When WNi3 in I4/mmm (at 5 GPa) is calculated with r²SCAN, the lowest zone-center optical phonon frequency (negative if imaginary) is 188.7 cm⁻¹.

When N1 P3 Pt2 in P21, no. 4 (-3% uniaxial deformation along [010]) is calculated with MACE-MPA-0 (machine-learned potential), the lowest zone-center optical phonon frequency (negative if imaginary) is 91.76 cm⁻¹.

We ran rVV10 on the tin bismuth sulfide SnBi4S7 in P-3m1, no. 164 (-1.2% uniaxial deformation along [11-20]) and found that its lowest zone-center optical phonon frequency (negative if imaginary) is 17.81 cm⁻¹.

When the indium selenide In2Se5 in I4/m, no. 87 is calculated with PBEsol, the lowest zone-center optical phonon frequency (negative if imaginary) is 47.36 cm⁻¹, the one-third of the trace of the high-frequency dielectric tensor is 11.40, the isotropically averaged linear thermal expansion coefficient (TEC) at 300 K is 10.12 10⁻⁶/K, the CTE perpendicular to c at 300 K is 10.09 10⁻⁶/K, the linear thermal expansion coefficient parallel to the c axis at 300 K is 10.19 10⁻⁶/K and the Gruneisen gamma at 300 K is 0.455.

We ran MACE-MPA-0 (machine-learned potential) on HfMoSn2S8 in C2/m and found that its lowest zone-center optical phonon frequency (negative if imaginary) is -31.59 cm⁻¹.

When the magnesium zinc lead bromide MgZnPb2Br8 in C2/m, no. 12 is calculated with HSE06+D3(BJ), the lowest zone-center optical phonon frequency (negative if imaginary) is 29.73 cm⁻¹.

We ran PBEsol on Al1 B1 Ga3 N5 in R3m, no. 160 and found that its lowest zone-center optical phonon frequency (negative if imaginary) is 91.30 cm⁻¹.

When the nickel tin fluoride NiSnF6 in R-3, no. 148 (at 2.5 GPa) is calculated with MACE-MPA-0 (machine-learned potential), the lowest zone-center optical phonon frequency (negative if imaginary) is 153.8 cm⁻¹.

We ran HISS on the lithium niobium oxide LiNbO2 in P63/mmc, no. 194 (-2% (10-10) biaxial strain) and found that its lowest zone-center optical phonon frequency (negative if imaginary) is 78.64 cm⁻¹.

We ran PET-OMat-S (machine-learned potential) on intermetallic Ru2CoAl4 in R-3m, no. 166 (-1% uniaxial deformation along [11-20]) and found that its lowest zone-center optical phonon frequency (negative if imaginary) is 97.78 cm⁻¹.

When Hg2 Se4 Te1 Zn3 in R3m, no. 160 (at 4 GPa) is calculated with PBEsol, the lowest zone-center optical phonon frequency (negative if imaginary) is 10.42 cm⁻¹.

When C2 Ge2 Ti3 V1 in P3m1, no. 156 is calculated with PBEsol, the lowest zone-center optical phonon frequency (negative if imaginary) is 101.2 cm⁻¹, the basal-plane ρ_e-ph at 300 K is 25.25 μΩ cm, the c-axis electron-phonon resistivity at 300 K is 41.92 μΩ cm and the electronic mean free path at T = 300 K is 5.178 nm.

When Au1 La1 O1 S1 in Cmme, no. 67 is calculated with PBEsol, the lowest zone-center optical phonon frequency (negative if imaginary) is 38.57 cm⁻¹.

When Br1 I2 Rb3 in P-3m1, no. 164 is calculated with BLYP, the lowest zone-center optical phonon frequency (negative if imaginary) is 36.12 cm⁻¹.

We ran r²SCAN on the calcium carbide Ca2C3 in Pnnm, no. 58 and found that its lowest zone-center optical phonon frequency (negative if imaginary) is 51.99 cm⁻¹, its one-third of the trace of the high-frequency dielectric tensor is 5.592 and its orientationally averaged refractive index in the long-wavelength limit is 2.365.

We ran PBEsol on intermetallic Nb2Ni in I4/mcm, no. 140 (+0.8% (100) biaxial strain) and found that its lowest zone-center optical phonon frequency (negative if imaginary) is 92.27 cm⁻¹.